First-principles data

BLYP predicts that the (100) surface plane of TiPd$_2$Au$_4$ (C2/m) (4.5 Å thick layer) has a density of states N(E) averaged over approximately E$_F$ ± 0.2 eV of 0.661 states/eV per atom.

r2SCAN+D3(BJ)-ATM gives the (010) surface of ZrAuGa (Pnma) (8.0 Å film) a density of states N(E) averaged over approximately E$_F$ ± 0.2 eV of 0.856 states/eV per atom.

DFT (r2SCAN) gives the (10$\bar{1}$0) surface plane of ZrOsAs (P$\bar{6}$2m) (17.0 Å thick layer) a density of states N(E) averaged over approximately E$_F$ ± 0.2 eV of 0.499 states/eV per atom.

r2SCAN+SOC predicts that the (010) surface of La2PdIn2 (C2/m) (8.0 Å film) has a density of states N(E) averaged over approximately E$_F$ ± 0.2 eV of 0.748 states/eV per atom.

DFT (r2SCAN) predicts that the (110) surface plane of Ir$_2$CoGe$_4$ (C2/m) (9.8 Å thick layer) has a density of states N(E) averaged over approximately E$_F$ ± 0.2 eV of 0.575 states/eV per atom.

BLYP predicts that the (110) surface plane of NbW$_2$Ge$_2$Si$_4$ (I4mm) (9.2 Å thick layer) has a density of states N(E) averaged over approximately E$_F$ ± 0.2 eV of 0.596 states/eV per atom.

hybrid DFT (HSE06) predicts that the (100) surface plane of SrLaCo (Cmcm) (3.9 Å thick layer) (remark: doubtful: a label or description may not fit the structure that was computed) has a density of states N(E) averaged over approximately E$_F$ ± 0.2 eV of 0.906 states/eV per atom.

DFT (PBEsol) gives a (100)-cut slab of Co$_3$PtNi$_2$ (thickness t ≈ 11 Å (ordered-cell indices), Fe substitution at the outermost Ni sites) a density of states N(E) averaged over approximately E$_F$ ± 0.2 eV of 1.197 states/eV per atom, a spin polarisation of the electronic states near the Fermi level of -68.42 % and a maximum spin magnetic moment on a single atom of 2.905 μB.

hybrid DFT (HSE06) gives the (101) surface plane of Mn$_2$FeB$_2$ (P4/mbm) (9.0 Å thick layer) a density of states N(E) averaged over approximately E$_F$ ± 0.2 eV of 0.327 states/eV per atom, a spin polarisation of the electronic states near the Fermi level of 12.40 % and a maximum spin magnetic moment on a single atom of 3.634 μB.

DFT (PBEsol) predicts that the (110) surface plane of Ba$_3$Ag$_5$ (Cmcm) (8.9 Å thick layer) has a density of states N(E) averaged over approximately E$_F$ ± 0.2 eV of 0.574 states/eV per atom.

optB86b-vdW predicts that the (100) surface plane of SrCaSi$_4$ (I$\bar{4}$m2) (10.8 Å thick layer) (remark: doubtful) has a density of states N(E) averaged over approximately E$_F$ ± 0.2 eV of 0.404 states/eV per atom.

r2SCAN+rVV10 predicts that the (11$\bar{2}$0) surface plane of BaIrNiZn (R3m) (6.4 Å thick layer) (remark: doubtful: the cells may differ in a second way, such as a distortion that only some of them made, so their differences needn't come from the stated change) has a density of states N(E) averaged over approximately E$_F$ ± 0.2 eV of 0.644 states/eV per atom.